r2SCAN with HSE06 band edges run on dicalcium germanide (No. 225), B incorporated on the Ge sublattice (BGe), in the growth that favours it most finished: formation energy for E_F in the middle of the band gap = 2.04 eV
DFT-r2SCAN run on (001) PdSn3 surface (No. 64), terminated by 3 Sn over 3 Sn finished: vacuum work function = 4.29 eV
DFT-r2SCAN run on Fe4P2Sc (No. 136) finished: nearest-neighbour bond length d(Fe–P) = 2.32 angstrom, nearest-neighbour bond length d(Sc–P) = 2.76 angstrom
r2SCAN+rVV10 with HSE06 band edges run on CaSn2F6 (P-1), La on Ca's site finished: (+/0) level relative to the valence band maximum = 3.26 eV, donor ionization energy (+/0) = 1.04 eV
r2SCAN+U run on (10-1) Ca2MoO6Sc surface (No. 14), terminated by O over O and O, from the bulk band edges finished: ionization potential = 4.31 eV
DFT-r2SCAN run on Nb2O11Sr6 (No. 1) finished: nearest-neighbour bond length d(Nb–O) = 1.87 angstrom, nearest-neighbour bond length d(Sr–O) = 2.40 angstrom
r2SCAN with HSE06 band edges run on B6Ba6O18SrZr (No. 148), N incorporated on the O sublattice (NO), site 18f at 0.04 0.15 0.38 finished: luminescence band width at 300 K for capture of an electron by the defect with charge 0 = 0.78 eV
DFT-r2SCAN run on (130) CGaNb3 surface (No. 63), terminated by Ga over Nb finished: vacuum work function = 4.39 eV
DFT-r2SCAN run on AlCTi2 MAX phase, single chromium impurity atom (remark: it replaces Ti) finished: enthalpy of solution at saturation = 0.94 eV, solute relaxation volume = -6.1 Å³ per solute atom, solute magnetic moment = 1.6 μ_B
r2SCAN with HSE06 band edges run on rhombohedral CuScO2, Er on Cu's site, in the growth that favours it most finished: formation energy in the +2 charge state with the Fermi level at the valence band maximum = 1.17 eV
DFT-r2SCAN run on La2Pd4InGa3 (P-4m2), (001) surface, ending in half a plane of Pd over La finished: vacuum work function = 3.24 eV
DFT-HSE06 run on Ba8Bi4OF2 (I4/mmm), (001) surface, ending in Ba over Bi, from the bulk band edges finished: conduction band minimum below the vacuum level = 1.84 eV